First-principles data

According to r²SCAN+D3(BJ)-ATM, CaZnCl4 (calcium zinc chloride) (space group I41/a) (remark: doubtful) has a CBM effective mass of 0.44 m_0.
At the HSE06 level, Ta2CrRu (space group Fm-3m) (remark: without LO-TO splitting) shows a highest optical phonon frequency at Γ of 292 cm^-1.